| Formula | Space group | System | Theory | Remark | Result | observed |
|---|---|---|---|---|---|---|
| NaGeP | P3m1, no. 156 | - | PET-MAD-S 1.6+D3(BJ) (machine-learned potential) | - | average volume per atom 20.9 Å^3/atom | - |
| AlZn₂Pt | Pmmn, no. 59 | - | r2SCAN | - | average volume per atom 14.2 Å^3/atom | - |
| In3Ga2Al2P7 | I-4m2 | - | r2SCAN | - | lowest optical-branch frequency at the BZ center (negative for an imaginary mode) 51.13 1/cm | - |
| alpha-quartz SiO₂ | - | - | HSE06+BSE | - | binding energy E_bind of the lowest momentum-direct exciton 1.159 eV; 589 nm refractive index with excitonic contributions included 1.607 | exciton binding energy = 0.6 eV (α-quartz, single crystal, approximate, absorption edge minus first exciton peak), refractive index = 1.55 (quartz, average index) |
| MgGeAs₂ | Pna2₁, no. 33 | - | HSE06 | - | computed minimum direct band gap 1.593 eV | - |
| Sn₂ZnHgSb₄ | I4̄, no. 82 | applied [110]–[001] shear of +3% | PET-OMat-S (machine-learned potential) | without LO-TO splitting | maximum zone-center phonon frequency (no LO-TO splitting) 175 1/cm | - |
| W₂N | R3̄m, no. 166 | at a pressure of 8 GPa | WC | - | N(E) within ~0.2 eV of E_F 0.535 states/eV per atom; mean Fermi velocity ⟨v_F⟩ 4.135 10⁵ m/s | - |
| AlAgTa | Imma, no. 74 | - | r2SCAN | - | N(E) within ~0.2 eV of E_F 0.472 states/eV per atom | - |
| Ni₄Pt₂Mn₂Fe | Immm, no. 71 | - | BLYP | not the ground state; doubtful: it includes the strain energy of another functional's geometry | mixing enthalpy with respect to I4/mmm FePt₄Ni₄ and I4/mmm FeMn₄Ni₄ -83.08 meV/atom | - |
| GaInP₂ | P3m1, no. 156 | at a pressure of 1 GPa | r2SCAN | - | average volume per atom 22.6 Å^3/atom | - |
| SnGe₂Si₅ | Pmm2, no. 25 | -1.2% (100) biaxial strain | LDA | - | strain energy E_s 3.461 meV/atom; average in-plane normal stress (+ tensile, − compressive) -2.024 GPa | - |
| ZB InP | - | applied [110]–[001] shear of +3.6% | r2SCAN | - | strain energy E_s 4.779 meV/atom; shear component of the stress tensor 1.650 GPa | - |
| Mg2Si | Fm-3m | -2% biaxial strain in the (111) plane | r2SCAN | - | strain energy E_s 7.892 meV/atom; average in-plane normal stress (+ tensile, − compressive) -3.105 GPa | - |
| La2AsSb | P4/mmm | - | HSE06 | - | computed E_g 0.00 eV | - |
| Al₄GaBP₆ | Cm, no. 8 | - | PBEsol | doubtful | direction-averaged optical dielectric constant 9.511; zero-frequency electronic refractive index (directional average) 3.084 | - |
| ZnCuGe | F4̄3m, no. 216 | - | r2SCAN | - | enthalpy of formation 0.03 eV per atom | - |
| LaBa | Cmmm, no. 65 | - | r2SCAN | - | calculated density 4.802 g/cm3; average nearest-neighbour interatomic distance 3.908 Å; a 4.475 Å; b lattice parameter 6.408 Å; length of lattice vector c 6.662 Å; mean distance d_avg of the 8 nearest atoms from the La site 3.960 Å | - |
| Na2InAlS4 | I-4 | - | r2SCAN | - | direction-averaged optical dielectric constant 4.003; zero-frequency electronic refractive index (directional average) 2.001; n_e − n_o 0.013 | - |
| Sr3Ti2ZrO9 | P-3m1 | +2.4% biaxial strain in the (0001) plane, other dimensions held | PBEsol | doubtful: two programs disagree under PBEsol | strain energy E_s 17.81 meV/atom | - |
| CdHg5Se3Te3 | P3m1 | - | PET-OMAD-S (machine-learned potential) | - | lowest optical-branch frequency at the BZ center (negative for an imaginary mode) 13.94 1/cm | - |
| Ta2MoAsP2 | Amm2 | - | HSE06 | - | computed E_g 0.00 eV | - |
| WCd₂MgO₆ | R3, no. 146 | lattice parameters set to MgZn₂WO₆ values | GW (G0W0 from HSE06) | - | computed minimum direct band gap 4.949 eV | - |
| InScAg₂S₄ | I4̄, no. 82 | - | WC | - | enthalpy of formation -0.84 eV per atom | - |
| SnZn₂AuLa | I4mm, no. 107 | lattice parameters set to SrAuZn₂Sn values | HSE06 | - | computed E_g 0.00 eV | - |